Calculated properties

Crystal  Space group  Theory  Result
monoclinic V2Sb(PO4)3  C2/c  r2SCAN+U  electron effective mass along an axis tilted 20 degrees from [101] 4.0 m₀; electron effective mass along b 19 m₀; electron effective mass along an axis tilted 14 degrees from [10−1] 20 m₀
trigonal Sr3Cr2NbO9 (strontium chromium niobium oxide)  P-3m1  r2SCAN+U  me* in the ab plane 8.2 m₀; conduction-band effective mass along c 3.4 m₀
monoclinic RbTl2PaSe4 (rubidium thallium protactinium selenide)  P2/m  r2SCAN+rVV10  [101]-direction electron mass 2.1 m₀; electron effective mass along b 4.0 m₀
triclinic BaVO3 (barium vanadium oxide)  P1  r2SCAN+U  me* along a 4.4 m₀; effective mass of electrons at an angle of 23° to the crystallographic c axis 21 m₀; effective mass of electrons (23° from the normal to the a–c plane) 29 m₀
LiTaO2  P63/mmc  r2SCAN  me* in the ab plane 2.0 m₀; conduction-band effective mass along c 4.1 m₀
tetragonal Mg2HfS4 (magnesium hafnium sulfide)  P4_122  r2SCAN  me* in the ab plane 0.81 m₀; conduction-band effective mass along c 0.63 m₀
triclinic C15H19AgBrN3O  P-1  r2SCAN+rVV10  conduction-band effective mass at 2° from the a axis 2.7 m₀; electron effective mass at 3° from c* 15 m₀
rhombohedral Cs2LiFe3F12 (cesium lithium iron fluoride)  R-3m  r2SCAN+U  me* in the ab plane 6.9 m₀
C14H20N2O2S  P21  r2SCAN+rVV10  conduction-band effective mass at 2° from the a axis 6.1 m₀; electron effective mass along b 30 m₀
monoclinic V3OF11  P2_1  r2SCAN+U+rVV10  me* along a 12 m₀; electron effective mass along b 14 m₀
monoclinic Au2(Se2O5)(SeO3)2  C2/c  r2SCAN  conduction-band effective mass at 5° from the a axis 1.5 m₀; electron effective mass along b 2.3 m₀; electron effective mass at 5° from c* 5.4 m₀
Cs3Fe2S4  Pnma  r2SCAN+rVV10  me* along a 16 m₀
monoclinic SrAlB3O6F2  P2_1/c  r2SCAN  effective mass of electrons at an angle of 10° to the crystallographic c axis 0.48 m₀; electron effective mass along b 0.62 m₀; me* (10° from a*) 0.69 m₀
orthorhombic RbNH2SO3  Pbca  r2SCAN  me* along a 0.51 m₀; electron effective mass along b 0.51 m₀; conduction-band effective mass along c 0.52 m₀
AlGeSe  R-3m  r2SCAN+rVV10  me* in the ab plane 0.49 m₀; conduction-band effective mass along c 0.77 m₀
orthorhombic BaTa2O6 (barium tantalum oxide)  Pmma  r2SCAN  electron effective mass along b 0.31 m₀; conduction-band effective mass along c 0.81 m₀; me* along a 31 m₀
monoclinic Sr2P2O7  C2/m  r2SCAN  electron effective mass along an axis tilted 12 degrees from [10−1] 0.48 m₀; electron effective mass along b 0.53 m₀; electron effective mass along an axis tilted 11 degrees from [101] 0.55 m₀
monoclinic SrCa4S5 (strontium calcium sulfide)  C2/m  r2SCAN  electron effective mass at 22° from c* 0.44 m₀; electron mass transverse to that direction 0.43 m₀
rhombohedral LaFeO3  -  r2SCAN+U  me* in the ab plane 19 m₀; conduction-band effective mass along c 15 m₀
tetragonal Rb-In compound Rb2In3  I4/mmm  r2SCAN  me* in the ab plane 0.081 m₀; conduction-band effective mass along c 0.76 m₀
trigonal SrTcTeO6  P312  r2SCAN  me* in the ab plane 2.0 m₀; conduction-band effective mass along c 16 m₀
orthorhombic KTlBr4 (potassium thallium bromide)  Pnna  r2SCAN+rVV10  electron effective mass along b 0.46 m₀; conduction-band effective mass along c 0.47 m₀; me* along a 0.47 m₀
trigonal Tl2GeAs2S6  P-3  r2SCAN+rVV10  me* in the ab plane 0.39 m₀; conduction-band effective mass along c 0.35 m₀
KAg5F8  P1  r2SCAN  electron effective mass along an axis tilted 18 degrees from [1−11] 4.3 m₀; electron effective mass along an axis tilted 23 degrees from [1−10] 29 m₀